Q: What does r2SCAN meta-GGA give for BaIn2O4 (space group Pnma) (at 600 K)?
A: The κ<sub>lat</sub> (a axis) is 2.7 W/mK, the LTC along the b-axis is 4.5 W/mK and the κ<sub>L</sub> along c is 2.2 W/mK.